Simulation summary

Compound & Symmetry & Theory & Reflectivity at 450 nm [%] & Reflectivity at 550 nm [%] & Reflectivity at 633 nm [%] & Reflectivity at 650 nm [%] \\
\hline
La2AgAu4Ga3 & P-4m2 & DFT (r2SCAN) & 43 & 59 & 62 & 64 \\
monoclinic tantalum trisulphide & P2$_1$/m, No. 11 & r²SCAN+rVV10 & 34 & 34 & 30 & 29 \\
CaPdZn$_2$Ga & Imm2, No. 44 & DFT (r2SCAN) & 65 & 75 & 73 & 74 \\
La$_6$Bi$_2$ON & Fm-3m, No. 225 & r²SCAN+rVV10 & 35 & 32 & 38 & 40 \\
BaSrPd & C2/m & r²SCAN+rVV10 & 38 & 42 & 48 & 50 \\
Ca$_3$Ga$_2$Sn$_2$ & C2/m, No. 12 & DFT (r2SCAN) & 48 & 50 & 49 & 50 \\
YZnGe & P-6m2 & DFT (r2SCAN) & 42 & 48 & 52 & 51 \\
LaRh4In6 & I-42m & DFT (r2SCAN) & 47 & 52 & 56 & 56 \\
Sr$_2$Pd$_3$Ag & R-3m, No. 166 & DFT (r2SCAN) & 48 & 55 & 53 & 52 \\
CuAuSb & P4/nmm & DFT (r2SCAN) & 67 & 69 & 70 & 69 \\
CuNi$_{5}$B$_{2}$ & Immm & DFT (r2SCAN) & 49 & 53 & 56 & 56 \\
Y$_2$PI$_2$ & P-3m1, No. 164 & r²SCAN+rVV10 & 34 & 23 & 15 & 14 \\
CaAu$_6$Al$_3$ & P1, No. 1 & DFT (r2SCAN) & 63 & 67 & 71 & 72 \\
MgSi & P-1 & DFT (r2SCAN) & 55 & 53 & 48 & 48 \\
HfNiPdAl & P6$_3$mc, No. 186 & DFT (r2SCAN) & 46 & 40 & 37 & 39 \\
Y2Ir2Zn15 & R-3m & DFT (r2SCAN) & 55 & 61 & 65 & 66 \\